Calculated properties

ωB97X-D3(BJ) gives gaseous SiH2FCl⁺ (doublet, cation of: chlorofluorosilane) a shortest center-to-ligand Si-H distance of 1.463 Å, a longest center-to-ligand Si–H distance of 1.605 Å, a Si–F interatomic distance of 1.549 Å, a Si–Cl interatomic distance of 2.027 Å, a θ(Cl–Si–F) of 115 deg and a smallest angle between Si–Cl and Si–H bonds at the same Si atom of 74 deg.

ωB97X-D3(BJ) gives gaseous SiH3(NSi2H6)⁺ (doublet, cation of: trisilylamine (TSA)) a shortest center-to-ligand Si-H distance of 1.474 Å, a longest center-to-ligand Si–H distance of 1.479 Å, a Si(center)–N(ligand) distance of 1.812 Å, a smallest H-Si-H angle (at the central atom) of 113 degrees, a largest H-Si-H angle (at the central atom) of 115 degrees and a smallest H-Si-N angle (at the central atom) of 103 degrees.

ωB97X-D3(BJ) predicts that gaseous SiH2(NMe3)⁻ (doublet, in loosely held pieces, anion of: dihydrido(trimethylamine)silicon) (remark: the ion is at best metastable) has a distance between the closest pair of silicon and hydrogen atoms of 1.549 Å and a Si–N interatomic distance of 4.547 Å.

ωB97X-D3(BJ) gives gaseous SiH2(OiPr) (name: dihydrido(isopropoxo)silicon) a shortest center-to-ligand Si-H distance of 1.490 Å, a longest center-to-ligand Si–H distance of 1.500 Å, a Si–O interatomic distance of 1.646 Å, a H-Si-H bond angle of 111 deg, a smallest angle between Si–H and Si–O bonds at the same Si atom of 106 deg and a maximum H-Si-O angle of 110 deg.

ωB97X-D3(BJ) predicts that gaseous SiH3(NMe2) (name: (dimethylamino)silane) has a shortest center-to-ligand Si-H distance of 1.486 Å, a longest center-to-ligand Si–H distance of 1.497 Å, a Si–N interatomic distance of 1.718 Å, a H-Si-H bond angle (min.) of 107 deg, a largest angle subtended at Si by two H atoms of 111 deg and a smallest angle between Si–H and Si–N bonds at the same Si atom of 108 deg.